{"compound": "NbReSe2Te2", "space_group": "P-6m2", "method": "rev-vdW-DF2", "D_calc [g cm⁻³]": 8.149, "average distance from each atom to its closest neighbor [angstrom]": 2.666, "a [angstrom]": 3.515, "c-axis lattice parameter [angstrom]": 13.18, "mean Nb-site bond distance (CN = 6) [angstrom]": 2.784}
{"compound": "BiPSe3", "space_group": "P21/m", "method": "r2SCAN meta-GGA", "D_calc [g cm⁻³]": 6.030, "average distance from each atom to its closest neighbor [angstrom]": 2.545, "a [angstrom]": 6.125, "lattice parameter b [angstrom]": 3.874, "c-axis lattice parameter [angstrom]": 11.15, "cell angle beta (conventional cell) [degrees]": 96.75}
{"compound": "In4AsSb3", "space_group": "I-42m", "method": "r2SCAN meta-GGA", "D_calc [g cm⁻³]": 5.578, "average distance from each atom to its closest neighbor [angstrom]": 2.733, "a [angstrom]": 6.448, "c-axis lattice parameter [angstrom]": 12.88, "mean In-site bond distance (CN = 4) [angstrom]": 2.793}
{"compound": "MoTaS4", "space_group": "P-6m2", "method": "rev-vdW-DF2", "D_calc [g cm⁻³]": 6.028, "average distance from each atom to its closest neighbor [angstrom]": 2.443, "a [angstrom]": 3.245, "c-axis lattice parameter [angstrom]": 12.24, "mean Ta-site bond distance (CN = 6) [angstrom]": 2.459}
{"compound": "Ta3NiGe2Si2", "space_group": "Pmm2", "method": "r2SCAN meta-GGA", "D_calc [g cm⁻³]": 10.79, "average distance from each atom to its closest neighbor [angstrom]": 2.542, "a [angstrom]": 3.158, "lattice parameter b [angstrom]": 7.787, "c-axis lattice parameter [angstrom]": 5.027, "first-shell ⟨d⟩ at the Ta site [angstrom]": 2.834}
{"compound": "CaSc2FeO6", "space_group": "R-3", "method": "HSE06 hybrid DFT", "D_calc [g cm⁻³]": 3.987, "average distance from each atom to its closest neighbor [angstrom]": 1.972, "a [angstrom]": 5.500, "c-axis lattice parameter [angstrom]": 13.44, "mean Ca-site bond distance (CN = 6) [angstrom]": 2.320}
{"compound": "zinc metagermanate", "space_group": "R-3c", "method": "HSE06 hybrid DFT", "D_calc [g cm⁻³]": 6.542, "average distance from each atom to its closest neighbor [angstrom]": 1.906, "a [angstrom]": 5.034, "c-axis lattice parameter [angstrom]": 12.91, "mean Ge-site bond distance (CN = 6) [angstrom]": 1.898}
{"compound": "Sr4AuIn3", "space_group": "Pmm2", "method": "r2SCAN meta-GGA", "D_calc [g cm⁻³]": 5.431, "average distance from each atom to its closest neighbor [angstrom]": 3.193, "a [angstrom]": 4.444, "lattice parameter b [angstrom]": 4.957, "c-axis lattice parameter [angstrom]": 12.38, "mean In-site bond distance (CN = 2) [angstrom]": 3.021}
{"compound": "Sn6AlGa2N3", "space_group": "C2/m", "method": "r2SCAN meta-GGA", "D_calc [g cm⁻³]": 6.730, "average distance from each atom to its closest neighbor [angstrom]": 2.580, "a [angstrom]": 5.585, "lattice parameter b [angstrom]": 9.697, "c-axis lattice parameter [angstrom]": 8.602, "cell angle beta (conventional cell) [degrees]": 102.7}
{"compound": "Dy6Al2O", "space_group": "Fm-3m", "method": "DFT (PBEsol)", "D_calc [g cm⁻³]": 8.236, "average distance from each atom to its closest neighbor [angstrom]": 2.571, "a [angstrom]": 9.446, "first-shell ⟨d⟩ at the Dy site [angstrom]": 2.352}
{"compound": "MoPtCo6", "space_group": "P4/mmm", "method": "DFT (PBEsol)", "D_calc [g cm⁻³]": 11.76, "average distance from each atom to its closest neighbor [angstrom]": 2.511, "a [angstrom]": 3.568, "c-axis lattice parameter [angstrom]": 7.147, "mean Pt-site bond distance (CN = 12) [angstrom]": 2.536}
{"compound": "CoCuAl2", "space_group": "Imm2", "method": "DFT (PBEsol)", "D_calc [g cm⁻³]": 5.872, "average distance from each atom to its closest neighbor [angstrom]": 2.454, "a [angstrom]": 2.743, "lattice parameter b [angstrom]": 7.706, "c-axis lattice parameter [angstrom]": 4.722, "mean Co-site bond distance (CN = 12) [angstrom]": 2.604}
{"compound": "Lu2AsTe", "space_group": "P-3m1", "method": "r2SCAN meta-GGA", "D_calc [g cm⁻³]": 9.086, "average distance from each atom to its closest neighbor [angstrom]": 2.887, "a [angstrom]": 4.077, "c-axis lattice parameter [angstrom]": 28.05}
{"compound": "Cu3Te2", "space_group": "Cmcm", "method": "r2SCAN meta-GGA", "D_calc [g cm⁻³]": 7.858, "average distance from each atom to its closest neighbor [angstrom]": 2.643, "a [angstrom]": 3.960, "lattice parameter b [angstrom]": 13.04, "c-axis lattice parameter [angstrom]": 7.297, "first-shell ⟨d⟩ at the Cu site [angstrom]": 2.842}
{"compound": "Fe10CoPt", "space_group": "P-1", "method": "r2SCAN meta-GGA", "D_calc [g cm⁻³]": 9.336, "average distance from each atom to its closest neighbor [angstrom]": 2.466, "a [angstrom]": 4.797, "lattice parameter b [angstrom]": 5.776, "c-axis lattice parameter [angstrom]": 6.288, "mean Pt-site bond distance (CN = 8) [angstrom]": 2.546}
{"compound": "Lu2Ni3MnGe4", "space_group": "P-4m2", "method": "DFT (PBEsol)", "D_calc [g cm⁻³]": 9.508, "average distance from each atom to its closest neighbor [angstrom]": 2.467, "a [angstrom]": 3.902, "c-axis lattice parameter [angstrom]": 9.996, "mean Lu-site bond distance (CN = 16) [angstrom]": 3.080}